HSE gives InGaAl2N4 in Amm2 (-1.5% biaxial strain in the (001) plane, other dimensions held) a calculated direct band gap of 3.037 eV.